Computed values

| compound | symmetry | case | theory | remark | result |
|---|---|---|---|---|---|
| ordered Rb₀.₅K₀.₅NbO₃ | Amm2 | (1,1) superlattice | LDA | doubtful | direction-averaged hole mass m_h (harmonic mean) 1.632 m_e |
| Na₂SrSeS | P3m1 | (1,1) superlattice | SOGGA | - | electron effective mass 0.24 m_e |
| LiNbO3-type LiTaO₃ | - | - | HSE06 | - | electron effective mass 0.98 m_e |
| ordered Pd₃Al₀.₅In₀.₅ | Fm-3m | (1,1) superlattice | r2SCAN | - | near-Fermi-level density of states (DOS, window half-width ≈ 0.4 eV) 0.702 states/eV per atom |